Calculated properties

According to rev-vdW-DF2, the reaction HF* → F* + H* on Ru(0001) precovered with 9.8 O per nm² (1.02 nm² cell) has a stretched F-H bond length in the TS geometry (bond breaking) of 1.36 angstrom, an abs(ν_imag) at the TS, rigid slab of 955 1/cm, a transition-state net Bader charge of the adsorbate of -0.40 e and a ZPE difference between transition state and initial state of -0.17 eV.